Computed values

Formula; Symmetry; Case; Theory; Result
monoclinic Ga6AsSb5; Cm; ε_biax = +0.5% in the (001) plane; r²SCAN; "first-shell Ga bond distance (max.) 2.682 angstrom; out-of-plane strain ε_⊥ for the (001) orientation -0.246 %"
orthorhombic ZrHf4C2N3; Imm2; ε_biax = +3% in the (001) plane; LDA; electronic density of states near the Fermi level (within about 0.2 eV) 0.254 states/eV per atom